Task: estimate the DFT (PBEsol) result for tetragonal Al1 Na1 Se4 Si1 in I-4 (lattice parameters set to AgAlSiSe4 values) (remark: without LO-TO splitting).
Answer: highest phonon wavenumber at q = 0 (without LO–TO splitting) 435 cm-1

Q: What does PET-MAD-S 1.6 (machine-learned potential) give for Sc4Zr2ZnGaC2 in I4/mmm?
A: The ΔEf is -0.66 eV per atom.

Q: What does rVV10 give for monoclinic Hf1 Se1 Te1 in C2/m ((100) in-plane biaxial strain of -1.5%)?
A: The D(E) averaged from about 0.2 eV below to about 0.2 eV above EF is 0.151 states/eV per atom, the strain energy per atom is 4.119 meV per atom and the average in-plane normal stress (+ tensile, − compressive) is -1.507 GPa.

Task: estimate the DFT (r2SCAN) result for tetragonal Ga1 Nb1 Pd6 in P4/mmm.
Answer: ΔEf -0.50 eV per atom

Q: What does DFT (PBEsol) give for rhombohedral Li1 N1 Se1 Th1 in R-3m ([11-20], [1-100] shear strain component = +4.5%) (remark: without LO-TO splitting)?
A: The highest phonon wavenumber at q = 0 (without LO–TO splitting) is 557 cm-1.

Task: estimate the hybrid DFT (HSE06) result for PtTe5 in P-1.
Answer: D(E) averaged from about 0.4 eV below to about 0.4 eV above EF 0.178 states/eV per atom

Q: What does DFT (r2SCAN) give for orthorhombic Al4 Ga1 N5 in Immm (at 6 GPa)?
A: The cell length a is 2.860 angstrom, the cell length b is 4.046 angstrom, the unit-cell parameter c is 14.32 angstrom, the ρ is 4.965 g/cc, the average nearest-neighbour interatomic distance is 2.006 angstrom and the shortest bond length from Ga to its first coordination sphere is 2.023 angstrom.

Task: estimate the r²SCAN+rVV10 result for trigonal C2 Hf1 Nb2 Ta1 in P3m1.
Answer: volume 14.5 A^3/atom

Q: What does hybrid DFT (HSE06) give for tetragonal Al2 Co3 Hf1 in P4/mmm?
A: The D(E) averaged from about 0.2 eV below to about 0.2 eV above EF is 0.295 states/eV per atom.

Task: estimate the DFT (PBEsol) result for orthorhombic C4 V3 W1 in Pmm2.
Answer: lowest ω_opt(Γ) (< 0 if imaginary) 178.2 cm-1

Q: What does DFT (PBEsol) give for Hf4ZnCu in P4/mmm?
A: The volume is 18.6 A^3/atom.

Q: What does PET-MAD-S 1.6 (machine-learned potential) give for rhombohedral F6 Hg1 Mg1 Na2 in R3?
A: The ΔEf is -2.81 eV per atom.

Q: What does MS-B86bl give for cubic Pd3 Ru1 Si8 in Pm-3m?
A: The ΔEf is -0.24 eV per atom.

Task: estimate the rev-vdW-DF2 result for hexagonal Al2 Cd3 La1 in P6/mmm.
Answer: lowest ω_opt(Γ) (< 0 if imaginary) 18.25 cm-1

Q: What does HSE03 give for rhombohedral Ca1 La1 Se1 Te1 in R3m?
A: The calculated energy gap is 0.00 eV.

Task: estimate the mBEEF result for tetragonal Ir3 Mg1 Nb2 in P4/mmm.
Answer: D(E) averaged from about 0.2 eV below to about 0.2 eV above EF 0.729 states/eV per atom